tetragonal rutile SnO2, complex of oxygen-site fluorine and oxygen-site nitrogen (F_O–N_O), charge +1, spin 1/2, about C2v symmetry, nucleus: Sn with 4 O at 2.01 to 2.05 Å, 1 N at 2.09 Å and 1 F at 2.24 Å, 2.09 Å from the atom with the most spin, mean of 2 alike
functional: r2SCAN on HSE06 geometries
remark: the isotropic part lacks core polarization
a_iso(¹¹⁹Sn): 455 MHz
axial component b of the tin-119 hyperfine tensor (A∥ = A_iso + 2b): 10.9 MHz